First-principles data

We ran RPBE+D3 on a S_I center (4-fold site) in SrLi₄Se₂I₂ [P4/mmm] (on 1 of 8 sublattice sites) and found that its total spin magnetic moment of the cell is 0.924 Bohr magnetons and its largest atomic spin magnetic moment is 0.257 Bohr magnetons.

We ran HSE06@PBE on ferroelectric LiTaO3 [R3c] and found that its calculated band gap is 5.66 eV. Measurements on it find a band gap of 4.7 eV.

We ran PBE on a V_As[0] center (site 2 of 5) in Ga₄InAs₅ [Cm] (30 atoms per supercell) and found that its mean outward NN displacement Δr around the defect is -0.101 Å and its largest atomic shift in the host crystal is 0.686 Å.

When the (010) surface of orthorhombic ZnAs (film thickness 3.7 Å) is calculated with vdW-DF2 (remark: doubtful: it includes the strain energy of another functional's geometry), the E_surf is 0.36 J/m2.